Calculated properties

| Crystal | Space group | System | Functional | Result |
|---|---|---|---|---|
| Ba<sub>4</sub>Te<sub>3</sub> | I-43d | - | r2SCAN+rVV10 | Wulff shape elongation 1; Wulff shape flatness 1; average surface energy γ<sub>avg</sub> of the Wulff particle 0.49 J m-2; energy of formation of a 5 nm nanocrystal -1.581 eV per atom; sphericity of the equilibrium crystal shape 0.98 |
| Cd<sub>14</sub>Se<sub>16</sub>Sn | Cmm2 | Cu interstitial defect | r2SCAN+rVV10 | effective volume of one added copper atom 11.7 Å³; net cell magnetic moment change ΔM for one added Cu atom 0.00 μ_B |
| Sb<sub>4</sub>Se<sub>5</sub>Te | P2<sub>1</sub>/c | - | r2SCAN+rVV10 | net magnetic moment μ 0.00 μB per atom |
| BiRhO3 | Cmcm | elements: metals | DFT-HSE06 | formation energy of the most stable exchange antisite pair 2.95 eV |
| AlBeN<sub>4</sub>PZn | P2<sub>1</sub>/c | - | DFT-r2SCAN | net magnetic moment μ 0.00 μB per atom |
| Ag<sub>2</sub>CuPt<sub>3</sub> | P-31m | - | DFT-r2SCAN | bulk elastic modulus 191 GPa |
| CaO<sub>7</sub>Ti<sub>3</sub> | P2<sub>1</sub>/m | - | DFT-r2SCAN | net magnetic moment μ 0.00 μB per atom |
| Al7TiV7BO28 | P1 | - | DFT-HSE06 | calculated bandgap energy 2.43 eV |